Simulation summary

Crystal, System, Theory, "Adsorption-induced dipole moment per cell, positive if its positive end points away from the surface [e Å]", Work function change upon adsorption [eV], Zero-point vibrational energy correction to E_ads [eV], "Harmonic-limit adsorption entropy at 250 °C, 1 bar [J/(mol K)]"
clean (110) surface of tungsten, "tricarbonyl(2,3-dimethylbutadiene)ruthenium adsorbed, surface cell area 1.13 nm²", r²SCAN+rVV10, 0.59, -0.95, -0.05, -264